Simulation summary

Formula  Space group  Case  Method  Total magnetisation of a 2-atom cell strained 0% in tension [μB]  Total magnetisation of a 2-atom cell strained 1% in tension [μB]  Total magnetisation of a 2-atom cell strained 2.5% in tension [μB]  Total magnetisation of a 2-atom cell strained 5% in tension [μB]  Total magnetisation of a 2-atom cell strained 7.5% in tension [μB]  Total magnetisation of a 2-atom cell strained 10% in tension [μB]
cobalt  P63/mmc, hexagonal  constant hydrostatic P = 4 GPa, tension ∥ [0001], other σij relaxed, σ and ε referenced to the state under P alone  GGA-PBEsol  3.12  3.14  3.16  3.2  3.24  3.28